Al$_{16}$O$_{23}$ (space group P1, no. 1) was studied in r²SCAN, where its stabilisation energy of the self-trapped hole relative to the delocalised hole equals 1.33 eV and its self-trapped hole level depth equals 2.62 eV.
Within r²SCAN, Ga$_{5}$V$_{5}$O$_{20}$·H$_{2}$O (space group P1, no. 1) is found to have a stabilisation energy of the self-trapped hole relative to the delocalised hole of 1.46 eV, a self-trapped hole level depth of 3.02 eV and a depth of the small hole polaron state localised on oxygen of 3.02 eV.
(NH$_{4}$)$_{3}$MgZn$_{4}$In$_{2}$F$_{15}$ (space group C2, no. 5) was studied in r²SCAN, where its stabilisation energy of the self-trapped hole relative to the delocalised hole equals 1.40 eV and its self-trapped hole level depth equals 2.98 eV.
CuMgBeAlS4 (space group Pc) was studied in r²SCAN, where its stabilisation energy of the self-trapped hole relative to the delocalised hole equals 0.04 eV and its self-trapped hole level depth equals 0.17 eV.
CsRb(SH)(SeH) (space group P2$_{1}$/m, no. 11) was studied in r²SCAN+rVV10, where its stabilisation energy of the self-trapped hole relative to the delocalised hole equals 0.85 eV and its self-trapped hole level depth equals 2.26 eV.
Within r²SCAN, chalcopyrite CuAlS$_{2}$ (space group I-42d, no. 122) (remark: no self-trapped carrier was found) is found to have a stabilisation energy of the self-trapped hole relative to the delocalised hole of 0.00 eV.
Na2BeSiSe4 (space group C2) was studied in r²SCAN, where its stabilisation energy of the self-trapped hole relative to the delocalised hole equals 0.12 eV and its self-trapped hole level depth equals 0.79 eV.
Within r²SCAN+rVV10, Na2C2O4 (space group P21/c) is found to have a stabilisation energy of the self-trapped hole relative to the delocalised hole of 1.37 eV and a self-trapped hole level depth of 3.42 eV.
Within r²SCAN, CaNb2O6 (space group P21/c) is found to have a stabilisation energy of the self-trapped hole relative to the delocalised hole of 0.71 eV and a self-trapped hole level depth of 1.96 eV.
Zn$_{3}$V$_{2}$O$_{8}$ (space group Cmce, no. 64) was studied in r²SCAN, where its stabilisation energy of the self-trapped hole relative to the delocalised hole equals 0.03 eV and its self-trapped hole level depth equals 0.71 eV.
Within r²SCAN, Ca$_{4}$Ga$_{4}$Al$_{2}$O$_{12}$(O$_{2}$) (space group Cm, no. 8) is found to have a stabilisation energy of the self-trapped hole relative to the delocalised hole of 1.56 eV and a self-trapped hole level depth of 3.11 eV.
HgBeF$_{4}$ (space group Cmcm, no. 63) was studied in r²SCAN, where its stabilisation energy of the self-trapped hole relative to the delocalised hole equals 0.96 eV and its self-trapped hole level depth equals 2.42 eV.
Within r²SCAN+rVV10, KSiH$_{3}$S (space group P2$_{1}$/c, no. 14) is found to have a stabilisation energy of the self-trapped hole relative to the delocalised hole of 0.27 eV and a self-trapped hole level depth of 0.93 eV.
Within r²SCAN, NaMgMoO$_{4}$(OH) (space group Pnma, no. 62) is found to have a stabilisation energy of the self-trapped hole relative to the delocalised hole of 1.08 eV, a self-trapped hole level depth of 2.38 eV and a depth of the small hole polaron state localised on oxygen of 2.38 eV.
La$_{2}$BeO$_{4}$ (space group Pnma, no. 62) was studied in r²SCAN, where its stabilisation energy of the self-trapped hole relative to the delocalised hole equals 0.63 eV and its self-trapped hole level depth equals 1.71 eV.
BaZn3(NH2)3ClF4 (space group P1) was studied in r²SCAN, where its stabilisation energy of the self-trapped hole relative to the delocalised hole equals 1.31 eV and its self-trapped hole level depth equals 2.69 eV.
SrAl$_{2}$O$_{4}$ (space group P2$_{1}$/m, no. 11) was studied in r²SCAN, where its stabilisation energy of the self-trapped hole relative to the delocalised hole equals 0.76 eV and its self-trapped hole level depth equals 2.31 eV.
α-Bi2O3 (space group P21/c) was studied in r²SCAN, where its stabilisation energy of the self-trapped hole relative to the delocalised hole equals 0.26 eV and its self-trapped hole level depth equals 1.00 eV.
Mg$_{4}$S$_{5}$Cl$_{6}$ (space group P-1, no. 2) was studied in r²SCAN+rVV10, where its stabilisation energy of the self-trapped hole relative to the delocalised hole equals 0.57 eV and its self-trapped hole level depth equals 1.32 eV.
tetragonal SrTiO3 (space group I4/mcm) was studied in r²SCAN, where its stabilisation energy of the self-trapped hole relative to the delocalised hole equals 0.17 eV and its self-trapped hole level depth equals 0.94 eV.
SmOBr (space group P4/nmm, no. 129) was studied in r²SCAN+rVV10, where its stabilisation energy of the self-trapped hole relative to the delocalised hole equals 0.21 eV and its self-trapped hole level depth equals 1.04 eV.
Within r²SCAN, BiTa$_{3}$O$_{9}$ (space group Pnma, no. 62) is found to have a stabilisation energy of the self-trapped hole relative to the delocalised hole of 0.58 eV and a self-trapped hole level depth of 1.64 eV.
Within r²SCAN, Ba$_{5}$BiMo$_{4}$O$_{8}$F$_{21}$ (space group P1, no. 1) is found to have a stabilisation energy of the self-trapped hole relative to the delocalised hole of 1.23 eV and a self-trapped hole level depth of 2.65 eV.
BaLa$_{2}$O$_{4}$ (space group P1, no. 1) was studied in r²SCAN, where its stabilisation energy of the self-trapped hole relative to the delocalised hole equals 0.78 eV and its self-trapped hole level depth equals 1.65 eV.